Computed values

Fe1 N4 V3 (10$\bar{1}$4) [P6$_3$/mmc] by r2SCAN -> surface energy 2.67 J/m²
wurtzite boron phosphide (11$\bar{2}$0) by r2SCAN -> surface energy 1.73 J/m²
Hf1 O4 Sn1 (100) [Pmmm] by r2SCAN -> surface energy 1.37 J/m²
Sr2ZnWO6 [P21/c], (10-1) surface by r2SCAN -> surface energy 1.02 J/m²